Computed values

rev-vdW-DF2 predicts that solid Fe(C8H18N)2 (C8H18N has SMILES CC(C)(C)[N-]C(C)(C)C) (molecular solid, space group P212121, 4 formula units in the primitive cell) (remark: the crystal's structure is less sure, from a coarse mesh) has an average length of the Fe–N bonds of 1.875 Å, a shortest intermolecular carbon–hydrogen contact distance of 2.77 Å, a shortest nonbonded H...H distance between molecules of 2.26 Å and a shortest nonbonded C...C distance between molecules of 3.55 Å.